First-principles data

Ga6As5Sb (Pmm2), neutral Sb-on-As antisite (site 2 of 3), 24-atom cell, from the pure elements
functional: rMS-RPBEl
remark: doubtful: it includes the strain energy of another functional's geometry
formation energy E_f: 0.73 eV

wolframite-type ScTaO4 (P2/c), Lu substituting for Ta, 25% Lu
functional: WC
cell spin magnetic moment: 1.999 μ_B
maximum atom-resolved spin moment: 0.285 μ_B

TiTaMoAl (P4mm), (110) surface, 9.2 Å film
functional: rev-vdW-DF2
work function φ: 5.06 eV

Ga₄IrCa(001) (No. 51), 13.8 Å thick film
functional: r2SCAN
work function φ: 3.33 eV